ωB97M-V/SMD//B3LYP-D4 gives the reaction of the OH⁻ anion with Ga(OH)2(H2O)–AsH2 (model compound for GaAs) that cleaves the Ga–As linkage in water (1 further explicit water, etchant at 1 mol/L, hydrolysis) (remark: this method missed its lab check; the metal has fewer neighbors than in many solids, so may react far more easily than its film; the metal may hold too few waters; with so few waters the barrier may be far off; ωB97M-V's barriers on metals are below measured ones) a continuum solvation component of the Gibbs free energy barrier at 25 °C of 10.7 kJ/mol, a ZPE contribution to ΔG‡ at 25 °C of -1.1 kJ/mol and a contribution of the entropy of activation to ΔG‡ at 25 °C (−TΔS‡) of 4.1 kJ/mol.